First-principles data

Crystal  Space group  System  Theory  Density of states within about 0.4 eV of the Fermi level [states/eV per atom]
HfZrMo4N6  P312  -1% biaxial strain in the (0001) plane  PBE  0.315